crystal, space group, system, theory, lowest zone-center optical phonon frequency (negative if imaginary) [cm⁻¹]
Co2AlGe2, P-3m1, -2% biaxial strain in the (0001) plane, PET-OMat-S (machine-learned potential), 149.4
BaLa2SnO6, R3, at the lattice parameters of SrLa2SnO6, GGA-PBEsol, 99.37
FrGaO2, I-42d, -, HSE06, 53.65
SrCuO6I, P312, -, HSE06, 121.6
CuCd2GaO4, I-42m, -, r²SCAN, -88.79
ZrS3, P2_1/m, -1% [100] uniaxial strain, rVV10, 78.01
Zn2GaAl, C2/m, under an applied pressure of 12 GPa, HSE06, 93.65
AlBr2I, P-1, under an applied pressure of 2 GPa, LDA, 52.83